Computed values

LaMnSbO (P4/nmm)
functional: DFT (r2SCAN)
mean atomic volume: 21.7 Å³ per atom

tetragonal O$_3$PbTi (P4mm)
functional: DD-RSH-CAM with spin-orbit coupling
theoretical band gap: 3.75 eV

LiAgSe2 (P21/c)
functional: r²SCAN+rVV10
E$_f$: -0.48 eV atom⁻¹

Ca$_2$Li$_6$S$_6$Sn (R$\bar{3}$)
functional: DFT (r2SCAN)
theoretical lowest direct bandgap: 3.00 eV

LiO$_3$Sc$_2$ (P6$_3$/mmc)
functional: DFT (r2SCAN)
mean atomic volume: 10.6 Å³ per atom

PtGeS (P213), carriers: electrons
functional: hybrid DFT (HSE06)
smallest principal electron effective mass (HSE06, no spin-orbit coupling): 1.63 m_0
HSE06 electron effective mass along the heaviest direction without SOC: 1.63 m_0
assured electron DOS mass m$_{de}$ calculated with the HSE06 hybrid functional neglecting spin–orbit coupling: 4.74 m_0
HSE06 electron complexity factor without spin-orbit coupling: 5.0
assured HSE06 conduction-band complexity factor without SOC: 4.9
minimum vertical separation between the two lowest conduction bands near the CBM (HSE06 without SOC): 0.08 eV

InSbSe$_4$Tl$_2$ (01$\bar{1}$8) surface (R$\bar{3}$m)
functional: DFT (r2SCAN)
ionisation energy: 4.57 eV

BC$_2$Li$_3$ (Cm)
functional: DFT (r2SCAN)
smallest eigenvalue of the plasma frequency tensor: 2.30 eV
E$_p$,mid/E$_p$,max of the three principal plasma energies: 0.99
solar absorptivity of a planar surface: 32 %
T$_{vis}$ (daylight, 10 nm thick film): 88 %
plasmonic figure of merit −ε′/ε″ at 633 nm: 5.56
reflectance at 633 nm: 68 %

LuO$_6$VW (Pna2$_1$), temperature: 300
functional: Boltzmann equation in r²SCAN+U
mean fractional phonon linewidth ⟨Γ/ω⟩ at T = 300 K from r²SCAN+U: 1.5 %
coherence fraction κ$_C$/κ$_L$ at 300 K (r2SCAN+U, BTE): 6.95 %

As$_2$HgSn$_2$ (R$\bar{3}$m)
functional: G₀W₀@r²SCAN
G0W0 electron lifetime at 2 eV: 11.3 fs
electron λ$_{inel}$ (2 eV, G₀W₀): 9.2 nm
electron λ$_{inel}$ (5 eV, G₀W₀): 2.1 nm
G0W0 quasiparticle lifetime of holes 2 eV below the Fermi level: 5.1 fs
inelastic mean free path (IMFP) of 2 eV holes from G₀W₀: 4.4 nm

Sc2OsC2 (Pnma)
functional: r²SCAN+rVV10
bulk modulus K: 153 GPa

AlN$_8$Zr$_6$ (Fm$\bar{3}$m)
functional: DFT (r2SCAN)
mass density: 6.24 g/cc
energy above the lowest-energy combination of other phases: 61 meV per atom
cohesive energy: 6.85 eV atom⁻¹
DOS at the Fermi level: 0.13 per eV per atom

Al$_2$Mg$_2$Ni$_2$O$_9$ (P$\bar{3}$c1)
functional: DFT (r2SCAN)
mean atomic volume: 8.9 Å³ per atom

N$_2$ScTi (Fd$\bar{3}$m)
functional: DFT (r2SCAN)
spectral width of the transparent region above the lowest plasmon frequency: 0.00 eV
hyperbolic window width ΔE: 0.00 eV
chroma C*: 7
lightness index L*: 51
a* value: -7
colour coordinate b*: 0.0

CF$_{20}$In$_5$N$_2$O$_4$Ta$_5$ (Cm)
functional: hybrid DFT (HSE06)
remark: without LO-TO splitting
highest Γ-point phonon frequency: 2217 cm^-1

raspite (PbWO4) (P21/c)
functional: DFT (r2SCAN)
shear modulus: 29 GPa
modulus of elasticity: 75 GPa